| crystal | space group | system | method | remark | energy of formation [eV/atom] | measured |
|---|---|---|---|---|---|---|
| HfTiCoIn | P4mm | - | r²SCAN | doubtful: it includes the strain energy of another functional's geometry | -0.25 | - |
| Ca3PClBr2 | P4/mmm | - | r²SCAN | - | -2.17 | - |
| CsAgBr2 | P4/nmm | - | r²SCAN | - | -1.36 | - |
| Ag2CdSiTe4 | I-4 | - | PET-OMat-S (machine-learned potential) | - | -0.19 | - |
| CrCdO6I | P-31c | - | GGA-PBEsol | - | -1.13 | - |
| SnO | Pmn21 | - | r²SCAN+rVV10 | - | -1.36 | SnO (tetragonal, P4/nmm): formation enthalpy = -286 kJ/mol |
| TaNbCo4 | P-3m1 | P-3m1 site ordering, fraction of unlike pairs = 62% | SOGGA | doubtful: it includes the strain energy of another functional's geometry | -0.19 | - |
| Li3GdSb2 | P-3m1 | - | PET-OMat-S (machine-learned potential) | - | -0.84 | - |
| CsTaCl6 (caesium hexachlorotantalate) | C2/m | - | vdW-DF-C09 | doubtful: it relaxed to a cell whose proportions differ from the given one's by over 8% | -2.01 | CsTaCl6 (phase not stated): formation enthalpy = -1410 kJ/mol (single crystal, 298 K) |
| Sr2IrGa2 | C2/m | - | r²SCAN | - | -0.54 | - |
| Ti4HfSiN2 | P-6m2 | - | r²SCAN+SOC | - | -1.17 | - |
| ScAl6GaP8 | P3m1 | - | r²SCAN | - | -0.74 | - |
| Sr2LaMn2O7 | I4mm | ferromagnetic order | r²SCAN | - | -2.92 | - |
| V2FeCo | P4/mmm | - | SCAN | doubtful: it includes the strain energy of another functional's geometry | -0.13 | - |
| GdCu2Al3 | P6/mmm | - | GGA-PBEsol | - | -0.45 | - |
| Cu2GeTe3 (copper germanium telluride) | Fdd2 | - | HSE | doubtful: it includes the strain energy of another functional's geometry | -0.19 | Cu2GeTe3 (phase not stated): formation enthalpy = -0.159 eV/atom (298 K, EMF) |